DFT results

Task: estimate the PBEsol (partly with r2SCAN force constants) + T-matrix and Boltzmann transport result for a substitutional boron impurity at the indium site in bixbyite In<sub>2</sub>O<sub>3</sub> (B displaced from the C2 In site (B_i–V_In-like), q = 0) (remark: the same calculation in r2SCAN missed its lab check).
Answer: defect density required to reduce the lattice thermal conductivity by 10% at 300 K 1.7e+19 per cm³ and defect density required to reduce the lattice thermal conductivity by 50% at 300 K 3.1e+20 per cm³